Within HSE, gallium adatom on a free-standing trigonal-prismatic (2H) WSe2 monolayer (remark: not checked against measurements) is found to have a binding energy of the free neutral atom to the sheet (positive if bound) of 0.60 eV.